Computed values

At the r2SCAN meta-GGA level, a neutral rhodium vacancy (VRh) in AgRhGeS4 (#74) (supercell of 28 atoms) (remark: doubtful: the moment doesn't fit the electron count, so bands are partly filled on this k-mesh) shows a net spin magnetization integrated over the cell of 2.266 μB and a largest atomic spin magnetic moment of 0.233 μB.
At the vdW-DF level, a neutral La vacancy in LaYSc2O6 (Pmn21) (40-atom cell) shows a net spin magnetization integrated over the cell of 3 μB and a largest atomic spin magnetic moment of 0.612 μB.
According to DFT (PBEsol), N substituting for O (site 1 of 2) in La3LuO6 (R-3) (1 in 24) has a net spin magnetization integrated over the cell of 1 μB and a largest atomic spin magnetic moment of 0.666 μB.
According to r2SCAN meta-GGA, Lu substituting for Ba (6-fold site) in Ba3MoO6 (C2/m) (1 in 12) has a net spin magnetization integrated over the cell of 1 μB and a largest atomic spin magnetic moment of 0.293 μB.